Simulation summary

* Ni2Pd3CoFe2 (Amm2, #38): LAK calculated electronic band gap 0.00 eV
* InScN2 (R-3m, #166), -2.25% [0001] uniaxial strain, lateral dimensions fixed: DFT-r2SCAN calculated electronic band gap 2.40 eV
* HfGeSi4N8 (I-4, #82), (001) in-plane biaxial strain of -4.5%: GLLB-SC calculated electronic band gap 4.18 eV
* HgCdCl4, two-dimensional crystal: DFT-HSE06 calculated electronic band gap 3.95 eV